DFT results

BeZn2S2Te in Imm2, (010) surface, 5.9 Å film / r²SCAN / surface energy γ: 0.51 J m⁻²
Pd2Si in P-62m / PBEsol (remark: doubtful: it includes the strain energy of another functional's geometry) / heat of formation: -0.74 eV atom⁻¹ [measured: formation enthalpy -240 kJ/mol (298 K)]